We ran DFT (r2SCAN) on the BaMgZn₂Al (101) surface (space group I-4m2) (top layer Mg, then Zn and, on the other side, top layer Ba, then Al) and found that its surface energy γ̄ (mean of top and bottom surfaces) is 0.83 J/m^2 and its half the trace of the mean surface stress tensor (tensile positive) is 0.3 N/m.
We ran hybrid DFT (HSE06) on a random alloy of GaTe0.364S0.636 (space group P63/mmc) and found that its computed bandgap energy is 2.00 eV.
When the rutile-type NiF₂ (110) surface (top layer F, then Ni₂F₂, from the bulk band edges) is calculated with r2SCAN+U, the valence band maximum below the vacuum level is 8.80 eV.
We ran r2SCAN with HSE06 band edges on cadmium on the silver site in orthorhombic Ag₂SO₄ (in the growth limit that most favours this defect) (remark: further charges may be stable) and found that its midgap formation energy is 1.17 eV.
When a cadmium self-interstitial in NaCdAs (space group Pnma) (in the growth limit that most favours this defect) is calculated with r2SCAN with HSE06 band edges (remark: further charges may be stable), the midgap formation energy is 1.23 eV.
We ran hybrid DFT (HSE06) on magnesium on the copper site in CuZn₃InS₅ (space group P1) (Wyckoff site 1a, x = 0.5, y = 0.87, z = 0.4) (remark: further charges may be stable) and found that its trap level Et − Ev (+1/0) is 2.14 eV and its donor ionization energy (+1/0) is 0.03 eV.
We ran DFT (r2SCAN) on an interstitial copper atom in monoclinic HfO₂ and found that its trap level Et − Ev (+3/+2) is 0.31 eV, its trap level Et − Ev (+2/+1) is 1.68 eV and its trap level Et − Ev (+1/-1) is 4.02 eV.
We ran DFT (r2SCAN) on paired Al-on-Ga and Ga-on-Al antisites in Ga₂Al₄O₉ (space group P-3c1) (charge: 0) and found that its formation energy of a pair of neighbouring anti-site defects is 0.02 eV.
When a magnesium vacancy in sodalite-type Mg₄P₆N₁₂S is calculated with r2SCAN with HSE06 band edges, the trap level Et − Ev (-1/-2) is 2.56 eV and the trap depth Ec − Et (-1/-2) is 3.79 eV.
When a complex of fluorine on the oxygen site and zirconium on the scandium site in C-type Sc₂O₃ is calculated with hybrid DFT (HSE06), the pair binding energy for Fermi level at the host's own trapped hole's level (isolated defects minus complex) is -0.50 eV, the pair binding energy for Fermi energy at mid-gap (isolated defects minus complex) is -0.50 eV, the pair binding energy for Fermi energy at the conduction band edge (isolated defects minus complex) is 0.05 eV and the pair binding energy for neutral defects (isolated defects minus complex) is 0.51 eV.
We ran r2SCAN with HSE06 band edges on an interstitial hydrogen atom in Mg₂GaPN₄ (space group Pmn2₁) (in the growth limit that most favours this defect) and found that its midgap formation energy is 1.51 eV.
When Ba vacancy in BaSi2O2N2 (space group Pbcn) is calculated with r2SCAN with HSE06 band edges (remark: further charges may be stable), the ZPL energy for electron capture by the -1 charge state is 3.48 eV, the Franck-Condon shift dFC for capture of an electron by a center of charge -1 is 1.02 eV, the ⟨ħω⟩ (e⁻ capture, initial q = -1) is 85 meV, the lower bound on the electron–phonon coupling strength (Huang–Rhys S) for electron capture at defect charge -1 is 12.0, the classical CC-diagram barrier to nonradiative electron trapping by a defect of charge -1 is 1.49 eV and the peak emission energy Eem for electron capture at charge -1 (if radiative) is 2.46 eV.
When a selenium vacancy in ordered CuAlTe₁.₅Se₀.₅ (space group C2) is calculated with r2SCAN+rVV10 with HSE06 band edges, the emission FWHM at 300 K for hole capture in charge state -1 is 0.20 eV.
When a disordered solid solution of Sr₀.₅Ba₁.₅CuO₃ (space group Immm) is calculated with DFT (r2SCAN), the average sphere-integrated spin moment magnitude per Cu atom is 0.42 μB.
We ran DFT (r2SCAN) on the (010) surface of Ba2Mg3Si4 (space group C2/m) (ending in Ba2Mg3Si4 over Ba2Mg3Si4) and found that its average surface stress (fxx + fyy)/2 (positive in tension) is 0.4 N/m.
When Hf on Ba's site in Ba2HfSe2S2 (space group I4/mmm) (in the growth that favours it most) is calculated with r2SCAN+rVV10 with HSE06 band edges (remark: further charges may be stable), the midgap formation energy is -0.44 eV.
We ran DFT (r2SCAN) on the pyroxene-type BiGaO₃ (100) surface (top layer half a plane of O, then O and BiGa) and found that its vertical relaxation of surface oxygen (negative towards the centre of the slab) is -0.66 Å.
When the (001) surface of ThCr2Ge2 (space group I4/mmm) (ending in Th over Ge and, on the other side, ending in Ge over 2 Cr) is calculated with DFT (r2SCAN), the surface energy γ̄ (mean of top and bottom surfaces) is 1.88 J/m^2 and the half the trace of the mean surface stress tensor (tensile positive) is -0.1 N/m.
We ran r2SCAN+rVV10 with HSE06 band edges on interstitial Li in 1T-ZrS2 (space group P-3m1) and found that its trap level Et − Ev (+1/0) is 1.66 eV and its donor ionization energy (+1/0) is 0.02 eV.
We ran r2SCAN+rVV10 on the (110) surface of K2PdCl4 (space group P4/mmm) (ending in half a plane of K over Cl) and found that its average surface stress (fxx + fyy)/2 (positive in tension) is -0.1 N/m.
When a random alloy of BP0.754As0.246 (space group F-43m) is calculated with DFT (r2SCAN), the volume is 12.1 Å³ per atom.
We ran r2SCAN with HSE06 band edges on Tm on Mg's site in Mg3V2O8 (space group R-3m) (in the growth that favours it most) and found that its defect formation energy at the valence band maximum (q = +1) is -1.77 eV and its defect formation energy at the valence band maximum (q = 0) is 2.21 eV.
When chlorine on the oxygen site in monoclinic CaGa₂O₄ (4e (0.03, 0.53, 0.82), under optimal growth conditions for forming this defect) is calculated with r2SCAN with HSE06 band edges, the defect formation energy at the valence band maximum (q = +1) is -1.69 eV and the defect formation energy at the valence band maximum (q = -1) is 7.17 eV.
We ran DFT (r2SCAN) on a neutral palladium vacancy in VPd₂ (space group Immm) (in the palladium-rich limit) and found that its formation energy before geometry optimization is 2.17 eV and its net magnetic moment change Δμ is 0.2 μB.